r2SCAN ΔSCF predicts that a Ge-on-Y substitution next to a F-on-O substitution (GeY–FO) in C-type yttrium(III) oxide (charge -2, on the Y site with 6 O at 2.25 to 2.33 Å, atom: Ge with 2 O at 1.96 to 1.99 Å, part of the defect) (remark: such values missed their lab check) has a Ge 2p XPS chemical shift vs. Ge on the Y site (q = +1) of -3.74 eV, an initial-state contribution to the Ge 2p core-level shift relative to substitutional Ge on the Y site in charge state +1 of -3.02 eV and a final-state relaxation contribution to the Ge 2p BE shift (reference: Ge on the Y sublattice at charge +1) of -0.72 eV.
r2SCAN ΔSCF gives interstitial Ni in diamond-cubic Ge in Fd-3m (at the measured lattice, charge 0, atom: Ge with 1 Ni at 2.40 Å and 4 Ge at 2.44 to 2.51 Å, 2.4 Å from the defect) (remark: such values missed their lab check; one k-point can split like atoms by about 0.3 eV) a Ge 2p core-level shift relative to the perfect crystal of -0.08 eV, an initial-state contribution to the Ge 2p core-level shift relative to the perfect crystal of -0.04 eV and a screening contribution to the Ge 2p binding-energy shift with respect to the pristine crystal of -0.04 eV.
PBEsol ΔSCF on HSE06 geometries predicts that a Ge atom (bonded to 4 Si at 2.39 to 2.40 Å; 3.8 Å from the defect's centre; 0.7 Å into the Si0.5Ge0.5 from the interface) at a Si vacancy (charge -1; spin moment 1 μB; 3.5 Å into the Si0.5Ge0.5 from the interface) in a stack of heteroepitaxial Si₀.₅Ge₀.₅ on Si(001) constrained to the substrate's in-plane lattice constant (remark: atoms' shifts narrowly missed their lab check; one small model of the interface; the mean of any spin-split line) has a Ge 2p binding energy shift with respect to the same atom without the defect of -0.36 eV.
r2SCAN ΔSCF gives Ga on Si's site next to P on Ge's site in zinc-blende SiGe in F-43m (an ordered alloy, charge 0, atom: Ge with 3 Si at 2.38 to 2.40 Å and 1 Ga at 2.42 Å, 2.4 Å from the defect) (remark: such values missed their lab check; one k-point can split like atoms by about 0.3 eV) a Ge 2p core-level shift relative to the perfect crystal of -0.32 eV, an initial-state contribution to the Ge 2p core-level shift relative to the perfect crystal of -0.30 eV and a screening contribution to the Ge 2p binding-energy shift with respect to the pristine crystal of -0.02 eV.